DFT results

## N-doped amorphous In-Ga-O (one N_O, In:Ga = 1:2)
hybrid DFT (HSE06) results
remark: a learned potential made the glass; not checked against measurements, and a related check on crystals missed; a single hole may be bound too weakly
standard deviation over sites of the effective correlation energy U: 0.99 eV

## N-doped amorphous In-Zn-O (one N_O, In:Zn = 1:2)
hybrid DFT (HSE06) results
remark: a learned potential made the glass; not checked against measurements, and a related check on crystals missed; a single hole may be bound too weakly
standard deviation over sites of the effective correlation energy U: 0.54 eV

## N-doped amorphous In-Ga-O (one N_O, In:Ga = 3:1)
DD-PBE0 results
remark: a learned potential made the glass; not checked against measurements, and a related check on crystals missed; a single hole may be bound too weakly
standard deviation over sites of the effective correlation energy U: 0.54 eV

## interstitial O in amorphous In-Ga-Zn oxide (In:Ga:Zn = 3:1:2)
HSE06 (relaxed in HSE06) results
remark: a learned potential made the glass; not checked against measurements, and a related check on crystals missed
standard deviation over sites of the effective correlation energy U: 0.44 eV

## N-doped amorphous In-Zn-O (one N_O, In:Zn = 5:1)
HSE06 (relaxed in HSE06) results
remark: a learned potential made the glass; not checked against measurements, and a related check on crystals missed
standard deviation over sites of the effective correlation energy U: 0.50 eV

## interstitial O in a non-crystalline In-Ga-Zn mixed oxide (In:Ga:Zn = 5:1:6 by moles of metal)
HSE06 (relaxed in HSE06) results
remark: a learned potential made the glass; not checked against measurements, and a related check on crystals missed
standard deviation over sites of the effective correlation energy U: 0.39 eV